DFT results

* transition state in the aqueous cleavage of the Ti-N bond of TiF3-NH2 (a cluster model of the oxidised surface of a nitride of Ti) by water, 3 further explicit waters, in pure water, hydrolysis; at this point: Ti-N breaks: ωB97M-V/SMD//B3LYP-D4 Wiberg bond index (WBI) for the Ti-N bond to the departing group 0.07, intrinsic atomic orbital partial charge on the central titanium atom 1.60 e, partial charge on the leaving nitrogen from intrinsic atomic orbital analysis -0.85 e